Calculated properties

CsCo3InSn4 (P6/mmm)
functional: r2SCAN+rVV10
remark: the magnetic order is undecided
magnetic moment per atom: 0.41 μ_B/atom

Ti2Mo2N5 (C2/m)
functional: DFT (r2SCAN)
magnetic moment per atom: 0.00 μ_B/atom

Ti2Nb4N3Cl5F (P-1)
functional: r2SCAN+D4
magnetic moment per atom: 0.00 μ_B/atom

tetragonal CdAu<sub>2</sub>O<sub>4</sub> (I4<sub>1</sub>/a, no. 88)
functional: DFT (r2SCAN)
magnetic moment per atom: 0.00 μ_B/atom

CsK3MgBr6 (R-3c)
functional: r2SCAN+rVV10
magnetic moment per atom: 0.00 μ_B/atom

KCa7GaSn6Te7O42 (P3)
functional: r2SCAN+rVV10
magnetic moment per atom: 0.00 μ_B/atom

tetragonal Rb<sub>3</sub>Ba<sub>4</sub>Ca<sub>8</sub>Si<sub>5</sub>As<sub>2</sub> (P4/mmm, no. 123)
functional: r2SCAN+rVV10
magnetic moment per atom: 0.00 μ_B/atom

white elemental phosphorus (P-1, no. 2)
functional: r2SCAN+rVV10
magnetic moment per atom: 0.00 μ_B/atom

iridium
functional: DFT (r2SCAN)
magnetic moment per atom: 0.00 μ_B/atom

Co2Pd2Pt (I4/mmm)
functional: DFT (r2SCAN)
magnetic moment per atom: 1.03 μ_B/atom

orthorhombic lanthanum orthotantalate (Pbcm, no. 57)
functional: DFT (r2SCAN)
magnetic moment per atom: 0.00 μ_B/atom

alacranite (As<sub>8</sub>S<sub>9</sub>)
functional: r2SCAN+rVV10
magnetic moment per atom: 0.00 μ_B/atom